{"formula": "AgInLi₂", "sg": "F-43m", "xc": "PBEsol", "remark": "not checked against measurements", "e-ph coupling constant": 0.382, "transport electron-phonon coupling constant λtr": 0.374, "ω_log [meV]": 12.1}